Calculated properties

SevenNet-0 (machine-learned potential) gives the Cd_Mg defect (12-fold site) in In2ZnMg6 (P-62m, No. 189) (1 in 18) a ΔE_sub of 0.05 eV. GGA-PBEsol predicts that NiAs-type MoN (P63/mmc) has a density of states N(E) averaged over approximately EF ± 0.4 eV of 0.475 states/eV per atom. vdW-DF3-opt2 gives a (110) slab of RuH (Fm-3m, No. 225) (11.2 Å film) (remark: doubtful: it includes the strain energy of another functional's geometry) a surface formation energy of 2.62 J/m^2. GGA-PBEsol gives the neutral V_F defect (site 3 of 5) in AgBaF5 (P-1, No. 2) (28-atom cell, from the pure elements) (remark: doubtful: a label or description may not fit the structure that was computed) an E_f of 1.81 eV. HISS predicts that the Si_Ga defect (site 1 of 3) in Ga4Cu3Sr2Ge (P-4m2, No. 115) (6.25% Si) has a density of states N(E) averaged over approximately EF ± 0.4 eV of 0.297 states/eV per atom. EV93 predicts that a (010) slab of PbLi2GeS3Se (Cm, No. 8) (9.2 Å film) has an ionization energy of 4.88 eV. BEEF-vdW predicts that Pd3Fr2Te4 (Fmmm, No. 69) has a theoretical maximum bandgap in the neighbourhood of the Fermi energy of 0.697 eV and a theoretical energy separation between the highest filled and lowest empty states of 0.697 eV. PBE0 gives Zn2CdMgO4 (I-4, No. 82) a theoretical maximum bandgap in the neighbourhood of the Fermi energy of 3.171 eV and a theoretical energy separation between the highest filled and lowest empty states of 3.171 eV. r²SCAN gives the Bi_Si defect in Ir3Si (I4/mcm, No. 140) (1 in 8) a ΔE_sub of 4.22 eV. HSE06 gives a neutral Al vacancy in Zr3NiAuCuAl3 (P3) (27-atom cell, from the pure elements) (remark: doubtful: it includes the strain energy of another functional's geometry) an E_f of 3.25 eV. GGA-PBEsol gives a neutral La vacancy (site 1 of 2) in SrLaO (P-1) (36-atom cell) a density of states N(E) averaged over approximately EF ± 0.4 eV of 0.924 states/eV per atom. HISS gives Nb2Te3 (P21/m, No. 11) a density of states N(E) averaged over approximately EF ± 0.2 eV of 0.261 states/eV per atom. HISS predicts that a (100) slab of CuLi5O4 (P-1, No. 2) (13.2 Å film) has a conduction band minimum below the vacuum level of 2.59 eV. r²SCAN gives Pt substituting for Co in IrRhCoCu (P3m1) (1 in 9) a density of states N(E) averaged over approximately EF ± 0.4 eV of 0.762 states/eV per atom, a spin polarisation near the Fermi level of -12.42 %, a net spin magnetic moment per cell of 28.47 μB and a maximum site-projected spin moment of 2.139 μB. GGA-PBEsol predicts that a (100) slab of CoTi3Si2 (Pnnm, No. 58) (12.6 Å film) has a surface formation energy of 2.51 J/m^2. GGA-PBEsol predicts that a (100) slab of Ta2Si (I4/mcm, No. 140) (15.3 Å film) has a density of states N(E) averaged over approximately EF ± 0.2 eV of 0.747 states/eV per atom. In the lab, undoped TaNO (P21/c) shows a band gap of 2.5 eV (approximate value). optB88-vdW gives the La_Ta defect in beta-TaNO (1 in 8) a theoretical maximum bandgap in the neighbourhood of the Fermi energy of 1.888 eV and a theoretical energy separation between the highest filled and lowest empty states of 1.888 eV. HSE06 gives a (110) slab of NiPd2Pt2Fe5 (P4mm, No. 99) (5.6 Å film) a theoretical band gap of 0.00 eV. r²SCAN predicts that the neutral Zn_La defect in Al3GaZn4La2 (P-4m2, No. 115) (30-atom cell) has an average outward breathing displacement of the defect's nearest neighbours of 0.002 angstrom and a largest displacement magnitude among host-lattice atoms of 0.138 angstrom. LDA gives the Hf_Sc defect in Sc2C (P-3m1, No. 164) (1 in 18) a density of states N(E) averaged over approximately EF ± 0.4 eV of 0.870 states/eV per atom. PET-MAD-S 1.6 (machine-learned potential) predicts that NbHf3VC5 (Imm2, No. 44) has a Hill-averaged shear modulus GH of 166.2 GPa, an isotropic Young's modulus in the Voigt–Reuss–Hill (VRH) scheme of 406.6 GPa, a Poisson's ratio (Hill) of 0.224, an aggregate compressional wave velocity VP of 6.611 km/s, a transverse wave speed cT in a polycrystalline solid of 3.945 km/s and a Debye temperature from elastic constants of 576.0 K. PET-OMAD-S (machine-learned potential) predicts that Pt substituting for V in A15 V3Ir (Pm-3n) (1 in 24) has a ΔE_sub of 0.10 eV. r²SCAN gives Cs2GeF2BrCl3 (Fmm2, No. 42) an enthalpy of formation of -2.04 eV atom⁻¹. r²SCAN predicts that TcNa4O5 (I4, No. 79) has a density of states N(E) averaged over approximately EF ± 0.4 eV of 0.385 states/eV per atom. HSE06 gives Pt2FeW (P4/mmm, No. 123) a density of states N(E) averaged over approximately EF ± 0.2 eV of 0.302 states/eV per atom, a spin polarisation near the Fermi level of -13.08 % and a maximum site-projected spin moment of 3.473 μB. GGA-PBEsol predicts that Pb6Pd2SrBa (Amm2, No. 38) has an aggregate compressional wave velocity VP of 2.700 km/s, a transverse wave speed cT in a polycrystalline solid of 1.132 km/s and a Debye temperature from elastic constants of 124.3 K. r²SCAN+SOC gives the Ge_In defect in SnIn2O5 (Cmcm, No. 63) (1 in 8) (remark: doubtful: it includes the strain energy of another functional's geometry) a ΔE_sub of 1.55 eV. HISS predicts that the I_Se defect (site 2 of 2) in Pt3Se4 (R-3m, No. 166) (1 in 16) has a density of states N(E) averaged over approximately EF ± 0.4 eV of 0.234 states/eV per atom. r²SCAN predicts that the Os_Fe defect in Al4FeMn3 (P4/mmm, No. 123) (1 in 4) (remark: doubtful: it includes the strain energy of another functional's geometry) has a ΔE_sub of -0.40 eV. r²SCAN+D3(BJ) gives the Se_Cl defect in ZnAg2Cl4 (I-4, No. 82) (12.5% Se) a net spin magnetic moment per cell of 1 μB. r²SCAN predicts that the neutral V_O defect in YLaO3 (P-6m2, No. 187) (30-atom cell) (remark: doubtful: the moment doesn't fit the electron count, so bands are partly filled on this k-mesh) has a net spin magnetic moment per cell of 0.877 μB and a maximum site-projected spin moment of 0.040 μB. r²SCAN0 predicts that Ti2V2O7 (C2/m, No. 12) has a theoretical maximum bandgap in the neighbourhood of the Fermi energy of 3.990 eV, a theoretical energy separation between the highest filled and lowest empty states of 3.990 eV and a maximum site-projected spin moment of 1.668 μB.